Calculated properties

When the gas-phase oxidative addition Rh(C2H4)(acac) + N2H4 → Rh(C2H4)(acac)(NH2)2 (acac: acetylacetonate) is calculated with ωB97X-D3(BJ), the ΔSr(T = 298 K, P = 1 bar) is -169.1 J/(mol K) and the ΔZPE of reaction is 0.9 kJ mol⁻¹.

When a Ga atom (neighbours O at 1.85, 1.89 and 1.95 Å; H at 1.67 Å; nearest metal Ga at 2.95 Å; 1.52 Å from the defect) at an O vacancy holding one H (charge 0; as H on metal; the missing O was bonded to 3 Ga; nearest metals Ga at 1.5 Å, Ga at 1.7 Å, Ga at 2.7 Å, Ga at 2.8 Å and Ga at 3.4 Å) in Ga2O3 in the amorphous phase is calculated with LAK on r²SCAN geometries (remark: not checked against measurements; a learned potential made the glass; the isotropic part lacks core polarization; this form is never the stable one in HSE06), the isotropic hyperfine parameter for ⁶⁹Ga is -1.1 MHz, the gallium-69 principal hyperfine value of least magnitude is -24.1 MHz, the ⁶⁹Ga hyperfine principal value (intermediate in magnitude) is -30.8 MHz and the ⁶⁹Ga hyperfine principal value (largest in magnitude) is 51.6 MHz.

When an O atom (bonded to 2 In and 2 Zn; 2.94 Å from the defect) at an O vacancy (charge 0; the missing O was bonded to 3 In; nearest metals In at 1.5 Å, In at 1.9 Å, In at 2.7 Å, In at 2.8 Å and Zn at 2.9 Å) in non-crystalline In-Zn oxide of metal composition In:Zn = 5:1 is calculated with HSE06 on r²SCAN geometries (remark: such values missed their lab check; a learned potential made the glass), the C_Q(¹⁷O) is -1.87 MHz.

We ran r2SCAN on a pair made of a Sn substitutional on Hf and the N interstitial in monoclinic hafnium(IV) oxide in P21/c (minimum-energy configuration at every charge state) (remark: not checked against measurements) and found that its Ω_rel for q = -3 with EF at the valence-band maximum is 9.5 Å³, its Ω_rel for q = -3 with EF at the conduction-band minimum is 6.8 Å³, its ∂E^f/∂ε_biax, (001) plane, tensile ε > 0, q = -3, EF = VBM is -12 meV/% and its formation energy strain slope, uniaxial tension ∥ [100], q = -3, EF − E_VBM = 0 is -106 meV/%.

We ran HSE06 on r²SCAN geometries on an extra Ag atom in hydrogenated amorphous silicon carbonitride (SiCN:H) with 21% H (charge +1, mean over cells) (remark: not checked against measurements; the glass is a bond-switching model; the guest binds to a flaw of the glass in some cells) and found that its effective migration barrier over 10 Å, measured from the lowest site is 1.75 eV.

When Ti(C2H6O7P2)(H2O)4⁺ (aq) (octahedral, doublet, ligand bound by 2 phosphoryl O, protonated at alcohol O and phosphoryl O ×2; ligand, in any protonation state: 1-hydroxyethane-1,1-diphosphonate) is calculated with ωB97M-V/SMD//B3LYP-D4 with no outer waters, the Ti charge in Knizia's intrinsic atomic orbital scheme is 1.44 e, the intrinsic atomic orbital (IAO) charge of the 1-hydroxyethane-1,1-diphosphonate ligand is -1.20 e, the mean q_IAO per H₂O ligand is 0.19 e, the IAO charge on the most positive H is 0.449 e and the electron spin population at the titanium centre is 0.97.

When the Mo(110)/w-Al0.75Y0.25N(0001)/Mo(110) capacitor in short circuit (film of 8 cation monolayers, minority cations ordered in zigzag chains, bcc Mo strained in-plane to the film, single-domain) is calculated with r²SCAN+rVV10 (remark: this method missed its lab check; the electrode is strained by up to 5.1%; an interface reacted; includes any change in the interface's bonding), the n-type SBH difference between polarization states (away from minus toward the electrode) is -0.73 eV and the effective screening length λ_eff is -0.027 Å.

We ran G0W0@ωB97X-D3(BJ)//ωB97X-D3(BJ) on gaseous BMe2(StBu) (name: (tert-butanethiolato)dimethylborane) and found that its EB of occupied level 7 (numbered from the HOMO, degenerate levels grouped) is 13.6 eV, its EB of occupied level 8 (numbered from the HOMO, degenerate levels grouped) is 13.9 eV, its EB of occupied level 9 (numbered from the HOMO, degenerate levels grouped) is 14.4 eV, its EB of occupied level 10 (numbered from the HOMO, degenerate levels grouped) is 14.8 eV, its EB of occupied level 11 (numbered from the HOMO, degenerate levels grouped) is 15.4 eV and its EB of occupied level 12 (numbered from the HOMO, degenerate levels grouped) is 16.1 eV.

When a lone Sn adatom on stepped Cu(111) at the B step (triangular microfacet) is calculated with r²SCAN+rVV10 (remark: this method missed its lab check on barriers), the terrace hopping barrier, upper terrace is 0.043 eV, the step-edge diffusion barrier (hopping along the step's foot) is 0.298 eV, the descent saddle-point energy for the hop mechanism, relative to the upper-edge adsorption site is 0.559 eV, the additional step-edge barrier for hopping down, taken as descent saddle energy minus terrace saddle energy is 0.510 eV, the descent saddle-point energy for the exchange mechanism, relative to the upper-edge adsorption site is 0.094 eV and the additional step-edge barrier for exchange descent, taken as descent saddle energy minus terrace saddle energy is 0.046 eV.

We ran r²SCAN molecular dynamics on the recoil ejection of SiF(NH2) from the surface of β-Si3N4(0001) (NH2 6.0 nm⁻², NH 6.0 nm⁻²) with an added HF loading of 0.7 nm⁻² (single 13.35 eV recoil event, entire SiF(NH2) fragment knocked perpendicularly away from the surface, initially held by 2 Si–N bonds with its Si atom 1.57 Å lower than the highest atom, lateral cell area 1.50 nm², 0 K) (remark: may be off, as the trajectory didn't conserve energy well) and found that its ejection angle from the surface normal as the SiF(NH)(NH2) clears the surface is 59 deg, its parallel kinetic energy E∥ of SiF(NH)(NH2) on clearing the surface is 1.13 eV, its rotational and vibrational kinetic energy of SiF(NH)(NH2) on leaving the surface is 0.57 eV, its kinetic energy Ek of the slab as the SiF(NH)(NH2) comes free of the surface is 2.32 eV and its max. displacement in the slab as the SiF(NH)(NH2) group gets clear is 2.27 Å.

We ran binary-encounter-Bethe (BEB) theory on G0W0 levels//ωB97X-D3(BJ) on gaseous Hf(NEt2) (name: (diethylamido)hafnium) (remark: not checked against measurements) and found that its σ_max (total electron-impact ionization) is 21.6 Å² and its energy of the electron-impact ionisation cross-section maximum is 63 eV.

When Int2 of Si-Ge bond breaking in SiF3-Ge(GeH3)3 by F⁻ in aqueous solution (cluster model of SiGe) (3 further explicit waters, etchant at 1 mol/L, associative path; at this point: adduct) is calculated with B3LYP-D4/C-PCM, the Si–Ge_LG distance (LG: leaving group) is 2.478 Å, the interatomic distance between Si and O in the new bond is 1.967 Å and the angle θ between the newly formed bond and the bond to the leaving group (LG) is 90 deg.